{"compound": "Al4In3Ga", "space_group": "P4/mmm", "method": "r2SCAN", "density of states within about 0.2 eV of the Fermi level [states/eV per atom]": 0.416}
{"compound": "ordered Si₂.₅Ge₁.₅C", "space_group": "R3m, rhombohedral", "system": "external pressure of 2 GPa", "method": "HSE06", "density of states within about 0.2 eV of the Fermi level [states/eV per atom]": 0.078}
{"compound": "Ca3IrAl3Si2", "space_group": "P-62m", "method": "PBEsol", "remark": "doubtful", "density of states within about 0.2 eV of the Fermi level [states/eV per atom]": 0.686}
{"compound": "ZrPtS₃Te", "space_group": "P3m1, trigonal", "method": "PBEsol+SOC", "density of states within about 0.2 eV of the Fermi level [states/eV per atom]": 0.191}